Formula & Symmetry & System & Theory & Remark & Result \\
\hline
amorphous HfO2 (6.7 F nm⁻²) & - & ligand transfer F* + Zn(CH3)2 → CH3* + ZnF(CH3), which hands CH3 to a top Hf atom (originally bonded to 5 F and 1 O), 1.19 nm^2 surface supercell & rev-vdW-DF2//r2SCAN+rVV10 & r2SCAN+rVV10 missed its lab check on barriers; a higher saddle may lie on the way; a lower path may exist; one patch of a glass that a learned potential made; the barrier may be largely the molecule's release from another site; the surface is metastable, as it has a lower form & activation energy E_a, referenced to the adsorbed state 1.22 eV; E_TS − E_separated reactants 0.59 eV; activation energy of the reverse reaction, measured from the adsorbed products 0.27 eV; overall activation energy with desorption included, taken as the largest climb from any state to a later one 1.78 eV \\
amorphous SiO2 (4.1 F nm⁻²) & - & etch step (*O)2SiF2 + F(g) → (*O)SiF3 + *O• (F• breaking the Si-O back bond, from the Si side), Si site, starting bonds (Å): F 1.56, F 1.58, O 1.60, O 1.61, cell 1.45 nm² & rev-vdW-DF2//r2SCAN+rVV10 & r2SCAN+rVV10 missed its lab check on barriers; one patch of a glass that a learned potential made; one site of one small amorphous model; semilocal DFT tends to lower or remove radicals' barriers; the saddle covers only a later part of the step; the surface is metastable, as it has a lower form & activation energy referenced to the starting configuration of the path 0.13 eV; E_TS − E_separated reactants -0.71 eV; highest overall barrier between any state and a later state on the energy profile 0.13 eV \\
gaseous MoFCl5⁺ & - & doublet, cation of: pentachlorofluoromolybdenum & ωB97X-D3(BJ) & - & Hirshfeld charge of the molybdenum atom 0.81 e; Hirshfeld charge of the fluorine atom -0.15 e; least positive Hirshfeld charge at a single Cl center 0.03 e; max. Hirshfeld charge on one Cl atom 0.08 e; net Hirshfeld spin population at the Mo site 0.01; net Hirshfeld spin population at the F site 0.00 \\
gas-phase reaction InMe2(CH2Ph) → InMe2 + CH2Ph & - & - & CCSD(T)//PBE0-D3(BJ) & not checked against measurements & BDE at 298 K 221.8 kJ mol⁻¹ \\
reaction Ru(chd)(CO)2* → Ru(CO)2* + chd* on Ru(0001) & - & chd: 1,3-cyclohexadiene & RPBE//rev-vdW-DF2 & DFT didn't follow the whole path; the saddle is mainly another motion than the bond's breaking & intrinsic activation energy of the surface step, from the adsorbed reactant 1.43 eV \\
polar orthorhombic ZrO2 (space group Pca2_1) with 12.5% of the cations replaced by In and 12.5% by Ta & - & stress-free, single Zr24In4Ta4O64 special quasirandom structure, collective polarization reversal through the Pbcm intermediate with oxygen crossing the cation planes & GGA-PBEsol & not checked against measurements & ferroelectric switching barrier 129.3 meV per formula unit; reaction energy of polarization switching, E_final − E_initial, without dopant rearrangement 1.7 meV per formula unit; ferroelectric polarization P_s along c, half of the total reversal 2P_s 67.6 μC cm⁻² \\
normal Zn-O bond near the interface of a-Al2O3 on a-InGaZn4O7 & - & 0.2 Å into the amorphous Al2O3 from interface 1, total charge 0, reaction: among the atoms of Zn-O + HF, a step that breaks Zn-O, O-H, O-Al, Al-O, Al-O, Al-O, Al-O and F-H and forms Ga-O, O-Al, O-Al, O-Al, Al-O, Al-F, Al-O, Al-O, Al-O, Al-F, Al-O and O-H & HISS & one path at one site in one model; a more direct path may be much lower; an end point may not be fully relaxed; may include a change elsewhere in the stack; more than one step, with one saddle converged; the path dips below its start; not checked against measurements & forward energy barrier 0.21 eV \\
wet-chemical oxidation of the germanium–silicon bond in Ge(OH)2F–SiH3 (SiGe cluster model) by aqueous peracetic acid & - & reactants plus 3 explicit H2O, etchant conc. 1 M, multistep oxidative route & ωB97M-V/SMD//B3LYP-D4 & this method missed its lab check & electronic energy of the entrance-channel complex relative to the separated-reactant asymptote -44.2 kJ mol⁻¹; ΔE_elec of TS1 (Ge–O formation, H transfer) vs. separated reactants -21.0 kJ mol⁻¹; ΔE_elec of the intermediate (adduct) vs. separated reactants -30.1 kJ mol⁻¹; electronic energy of the second transition state relative to the separated reactants (Si-O forms, Ge-Si breaks, O-O breaks and H transfer) 13.7 kJ/mol; relative electronic energy of the product complex (separated reactants set to zero) -489.5 kJ mol⁻¹ \\
clean (100)-oriented TiN surface & - & reaction OctSH → C8H17S* + H* (by S-H scission, on the surface's metal atoms; OctSH = 1-octanethiol), 10 Pa gas pressure, 1.78 nm² cell & transition-state theory on optB88-vdW//r2SCAN+rVV10 & r2SCAN+rVV10 missed its lab check on sticking probabilities; a structure isn't fully relaxed; assumes that the H is carried off; crowded by its periodic images & log10(r_net / s⁻¹) per site at 150 °C, competing reactions neglected 4.3; log10(r_net / s⁻¹) per site at 250 °C, competing reactions neglected 4.3; log10(r_net / s⁻¹) per site at 350 °C, competing reactions neglected 4.2; log10(r_net / s⁻¹) per site at 450 °C, competing reactions neglected 4.0 \\
gaseous WH2F2 & - & name: difluorodihydridotungsten & PBE0-D3(BJ)//ωB97X-D3(BJ) & the singlet is spin-contaminated, so the true gap may differ much; a ground state's spin is unsure & electronic energy of the singlet state with respect to the triplet state 0.07 eV \\
Sb3 on S-deficient monolayer MoS2 (freestanding, one S vacancy per 16 top S sites) & - & energetically preferred 3D or upright adsorption geometry & r2SCAN+rVV10 & - & minimum Sb–Sb distance within the cluster 2.68 Å; shortest interatomic distance to S in the surface 2.56 Å; q_B(cluster) 0.39 e; net Hirshfeld spin moment of the cluster 0.6 μ_B; E_adh, frozen free-cluster reference (positive = bound) 3.25 eV \\
RuAl(110) (clean surface) & - & surface Ru atom (bonded to H, 6 Al and 4 Ru, and to 2 B of the adsorbate; 0.2 Å above the adsorbate-free surface's top heavy atom) beside reacted B2H6 (split into B2H4 (on Ru) and 2 × H (on Ru)), coverage = 1.00/nm2 & r2SCAN+rVV10 & other products may be lower & d(Ru–H) 1.76 Å; min. Ru-Al bond distance 2.60 Å; d_max(Ru–Al) 2.76 Å; shortest Ru–Ru bond 2.93 Å; longest Ru-Ru bond distance 3.11 Å; closest Ru–B contact distance to the adsorbate 2.05 Å \\
TiSi2 & Cmcm & interstitial O, under 1 bar each of H2O and H2, if no compound forms & RPBE on rescaled r2SCAN geometries & not checked against measurements & log10 of the oxygen solubility (atoms per host atom) at 100 °C -29.0; log10 of the oxygen solubility (atoms per host atom) at 400 °C -17.2; log10 of the oxygen solubility (atoms per host atom) at 800 °C -11.5 \\
vapor-phase elimination of atomic I from ReI5 to give ReI4 & - & - & ωB97M-V//ωB97X-D3(BJ) & not checked against measurements; far from the other functionals & bond dissociation energy (BDE) at 0 K 1.20 eV \\
m-HfO2(001) on a-SiO2 & - & Si atom (bonded to 3 O at 1.70 to 1.75 Å and 1 Hf at 2.90 Å; 1.4 Å from the defect's centre; 0.6 Å into the amorphous SiO2 from the interface) at an O vacancy (charge -1; spin moment 1 μB; 0.2 Å into the monoclinic HfO2 from the interface) in a stack & r2SCAN ΔSCF on HSE06 geometries & atoms' shifts narrowly missed their lab check; one small model of the interface; the mean of any spin-split line; the frozen core made Si's shifts 12% too large in test molecules & Si 2p core-level shift relative to the same atom in the defect-free structure -2.10 eV \\
gas-phase reaction Ru(C6H6) + Si(OH)4 → RuH(OSi(OH)3)(C6H6) & - & second reactant: a molecular model of a silanol, in a model with no Si-H; surface modeled: silica & ωB97M-V//ωB97X-D3(BJ) (ωB97X-V for some structures) & not checked against measurements; another of the model's groups binds in the highest saddle, which may lie too low & 298 K activation enthalpy for the singlet channel measured from the separated-reactant asymptote -19.2 kJ mol⁻¹ \\
C2H2 adsorbed on Si/Ti-terminated Ti5Si3(0001) & - & - & r2SCAN+rVV10//rev-vdW-DF2 & the same calculation in rev-vdW-DF2 missed its lab check on binding energies; run without spin, with rev-vdW-DF2's change with spin added; the program warned about an electronic state & harmonic ΔG_ads at 200 °C, 10 Pa -3.36 eV; harmonic ΔG_ads at 300 °C, 10 Pa -3.10 eV; harmonic ΔG_ads at 400 °C, 10 Pa -2.84 eV \\
RhCl3···HI precursor complex on the gas-phase oxidative-addition pathway to RhHCl3I & - & in the singlet electronic state & PBE0-D3(BJ)//ωB97X-D3(BJ) & not checked against measurements; a ground state's spin is unsure & enthalpy relative to the separated reactants at 298 K -56.5 kJ mol⁻¹ \\
two-atom system of uncharged Ru and Ag in free space & - & lowest state found, V(r)/(Z_1Z_2e²/4πε_0r) & scalar-relativistic r2SCAN & not checked against measurements & Coulomb screening factor for atoms 1.4 Å apart 0.00167; Coulomb screening factor for atoms 1.5 Å apart 0.00116; Coulomb screening factor for atoms 1.6 Å apart 0.000795; Coulomb screening factor for atoms 1.8 Å apart 0.000319; Coulomb screening factor for atoms 2 Å apart 6.52e-05; Coulomb screening factor for atoms 2.2 Å apart -6.13e-05 \\
elementary step CH3C(C)OH* → CH3C(C)O* + H* on the Ru/Si-terminated (110) surface of RuSi in the CsCl structure type & - & - & RPBE//rev-vdW-DF2 & not checked against measurements & reaction energy relative to isolated adsorbed species, without coadsorbate interactions 0.15 eV \\
one Co atom on free-standing monolayer 1H-WSe2 with two neighbouring Se vacancies in the upper face & - & - & r2SCAN+rVV10 & not checked against measurements; assumes that the spin changes freely & permeation barrier through the sheet from the upper side, relative to the adsorption site where the atom lands 2.90 eV; penetration barrier from below, relative to the landing site 1.01 eV \\
gaseous AsMe2(iPr) & - & - & PBE0-D3(BJ) & - & closest As-C separation between the central atom and its ligands 1.964 Å; longest As-C bond length, centre to ligand 1.983 Å; partial charge on the central As from IAO population analysis 0.53 e; Bader charge of the central As atom 0.87 e \\
rutile TiO2 with 1 Y for Ti and 1 Ta for Ti in 16 formula units & - & lowest arrangement found, stress-free, space group Cm, the ideal rutile cell's axes a ≤ b & r2SCAN+rVV10 & not checked against measurements; the rutile cell can't hold a distortion that may lower it; functionals disagree on how polar it is; the cell is polar, so this may be a frozen ferroelectric's response; undoped rutile TiO2 comes out much too soft; includes local shifts around the defects & point-charge polarization with formal ionic charges 8.2 μC cm⁻² \\
gallium phosphide GaP & - & hydrogen interstitial (H(i)), q = +1 & HSE & - & d_NN(H–P) 1.41 Å; d_NN(H–Ga) 1.90 Å; hydrogen–gallium separation for the 2nd through 4th closest neighboring gallium atoms 3.00 Å; hydrogen–phosphorus separation for the 2nd through 4th closest neighboring phosphorus atoms 3.14 Å \\